D023 TiAl₃ by PBE -> electronic density of states near the Fermi level (within about 0.2 eV) 0.351 states/eV per atom, Hill-averaged shear modulus G_H 84.73 GPa, isotropic Young's modulus in the Voigt–Reuss–Hill (VRH) scheme 200.7 GPa, C11 210.5 GPa, C12 67.19 GPa, C13 47.32 GPa; vs experiment: TiAl3 (D0_22, I4/mmm): Young's modulus 215.7 GPa; TiAl3 (tI8, I4/mmm): shear modulus 93 GPa (polycrystal, average of single-crystal constants)